8-formula-unit perovskite SrZrO3 cell containing 1 Sc and 1 Ta in place of Zr atoms, zero-stress geometry in P-1, lowest-energy atomic arrangement found, axes chosen so that a_pc ≤ b_pc ≤ c_pc by PBEsol on r2SCAN+rVV10 geometries (remark: not checked against measurements) → mean Born effective charge of Ta along a 6.76 e, mean Born effective charge of Ta along b 7.05 e, mean Born effective charge of Ta along c 7.19 e, mean Born effective charge of Sc along a 4.51 e, mean Born effective charge of Sc along b 4.61 e, mean Born effective charge of Sc along c 4.67 e